DFT results

| compound | space group | case | functional | remark | formation energy [eV] |
|---|---|---|---|---|---|
| monoclinic ordered Ge0.2Si0.8 | No. 12 | neutral silicon vacancy (site 2 of 4), supercell size: 30 atoms, chemical potential limit: Si-rich | r2SCAN | doubtful: it includes the strain energy of another functional's geometry | 3.80 |
| HfSnS4 | P-3m1 | neutral S-on-Sn antisite, 24-atom cell, from the pure elements | r2SCAN+D3(BJ) | - | 3.38 |
| hexagonal In2ScAlO6 | No. 187 | neutral scandium vacancy, 40-atom host supercell, chemical potentials taken from the elemental phases | r2SCAN+D3(BJ)-ATM | - | 13.98 |
| orthorhombic ScTaO4 | No. 65 | neutral scandium-on-tantalum antisite defect, 24-atom host supercell, chemical potentials taken from the elemental phases | SevenNet-l3i5 (machine-learned potential) | - | 3.03 |
| LiFeP | P4/nmm | neutral P vacancy, 24-atom cell, from the pure elements | r2SCAN | doubtful: it includes the strain energy of another functional's geometry | 2.46 |
| trigonal Ge4SiC | No. 156 | neutral carbon vacancy, 24-atom host supercell, chemical potentials taken from the elemental phases | PBE | - | -1.18 |
| HfZr3O8 | Amm2 | neutral O vacancy (site 4 of 6), 24-atom cell, from the pure elements | PBEsol | - | 6.04 |
| trigonal Al3AsSb2 | No. 156 | neutral aluminum vacancy (site 4 of 6), 36-atom host supercell, chemical potentials taken from the elemental phases | PBEsol | doubtful | 2.11 |
| monoclinic ordered Ga0.8Al0.2P0.6As0.4 | No. 8 | neutral phosphorus-on-arsenic antisite defect, 30-atom host supercell, chemical potentials taken from the elemental phases | PBE | - | -0.16 |
| hexagonal WN | No. 194 | neutral nitrogen self-interstitial, supercell size: 32 atoms, chemical potential limit: N-rich | PBE | doubtful: it includes the strain energy of another functional's geometry | 5.57 |
| phoenicochroite (CrPb2O5) | - | neutral lead vacancy (3-fold site), 32-atom host supercell, chemical potentials taken from the elemental phases | r2SCAN | - | 4.25 |
| rutile TiO2 | P42/mnm | neutral O vacancy, 24-atom cell, O-rich | MACE-MPA-0+D3(BJ) (machine-learned potential) | - | 4.93 |
| ferroelectric orthorhombic ZrO2 | - | neutral zirconium vacancy, supercell size: 24 atoms, chemical potential limit: O-rich | r2SCAN | doubtful: it includes the strain energy of another functional's geometry | 5.90 |
| cubic Laves phase HfZn2 | - | neutral hafnium vacancy, supercell size: 24 atoms, chemical potential limit: Zn-rich | revTPSS | doubtful: it includes the strain energy of another functional's geometry | 1.35 |
| monoclinic InGaO3 | C2/m | neutral Li interstitial, 30-atom cell, from the pure elements | PBE+D3 | doubtful: it includes the strain energy of another functional's geometry | -1.13 |
| monoclinic ordered Cd0.2Mg0.8S | No. 8 | neutral magnesium vacancy (site 2 of 4), 30-atom host supercell, chemical potentials taken from the elemental phases | PBEsol | - | 6.22 |
| triclinic AuCu2Sn3 | No. 2 | neutral nitrogen interstitial, 24-atom host supercell, chemical potentials taken from the elemental phases | PBE | doubtful: it includes the strain energy of another functional's geometry | 2.91 |
| 2H-WSe2 | P63/mmc | neutral Se vacancy, 24-atom cell, Se-rich | LDA | doubtful: it includes the strain energy of another functional's geometry | 3.28 |
| monoclinic ordered Ge0.4Si0.6 | No. 8 | neutral silicon vacancy (site 3 of 6), supercell size: 30 atoms, chemical potential limit: Si-rich | PET-OMat-S (machine-learned potential) | - | 3.49 |
| monoclinic In3Sb2As | No. 4 | neutral antimony-on-arsenic antisite defect, 24-atom host supercell, chemical potentials taken from the elemental phases | MACE-MPA-0 (machine-learned potential) | - | 0.26 |
| tetragonal ordered Ga0.5Al0.5P | No. 115 | neutral phosphorus-on-aluminum antisite defect, 32-atom host supercell, chemical potentials taken from the elemental phases | LDA | doubtful: it includes the strain energy of another functional's geometry | 3.10 |
| monoclinic Ti2HfMoC4 | No. 10 | neutral hafnium-on-molybdenum antisite defect, 32-atom host supercell, chemical potentials taken from the elemental phases | PBE | - | -1.58 |
| tetragonal RhPb2 | No. 140 | neutral lead-on-rhodium antisite defect, supercell size: 24 atoms, chemical potential limit: Rh-rich | SevenNet-l3i5 (machine-learned potential) | - | 1.44 |
| tetragonal BaSrBiCl | No. 123 | neutral hydrogen interstitial, 32-atom host supercell, chemical potentials taken from the elemental phases | MACE-MPA-0 (machine-learned potential) | - | -0.04 |
| trigonal ordered W0.5Mo0.5S1.75Se0.25 | No. 156 | neutral tungsten vacancy (next to 3 S and 3 Se), 36-atom host supercell, chemical potentials taken from the elemental phases | rev-vdW-DF2 | - | 5.10 |
| rhombohedral ordered Cd0.5Zn0.5GeO3 | No. 146 | neutral zinc vacancy, 40-atom host supercell, chemical potentials taken from the elemental phases | PBEsol | - | 5.64 |
| monoclinic Ga2Al2GeO8 | No. 12 | neutral oxygen vacancy (next to 2 Al and 1 Ge), 26-atom host supercell, chemical potentials taken from the elemental phases | PBEsol | - | 5.35 |
| hexagonal YGa2 | No. 191 | neutral yttrium vacancy, supercell size: 24 atoms, chemical potential limit: Ga-rich | PBE | - | 1.74 |
| trigonal NbSi2 | No. 153 | neutral silicon vacancy, supercell size: 27 atoms, chemical potential limit: Nb-rich | PBEsol | - | 1.95 |
| trigonal Ba3MgNb2O9 | No. 164 | neutral oxygen vacancy (next to 1 Mg and 1 Nb), 30-atom host supercell, chemical potentials taken from the elemental phases | PBEsol | doubtful | 6.25 |
| Ta2NbAl9 | C2/m | neutral Al vacancy (site 2 of 4), 24-atom cell, from the pure elements | MS2 | doubtful: it includes the strain energy of another functional's geometry | 2.76 |
| trigonal GeBi4Te7 | No. 164 | neutral germanium-on-bismuth antisite defect (site 2 of 2), 36-atom host supercell, chemical potentials taken from the elemental phases | MACE-MPA-0 (machine-learned potential) | doubtful: it includes the strain energy of another functional's geometry | 0.37 |